## silicon (Si), point defect Ti<sub>Si</sub>, uncharged
DFT (PBEsol) results
remark: from a small supercell, whose images affect the defect strongly
Ti–Si interatomic distance (4 closest Si neighbours): 2.49 Å
Ti–Si stretching force constant for the 4 nearest Si neighbors: 7.7 eV/Å²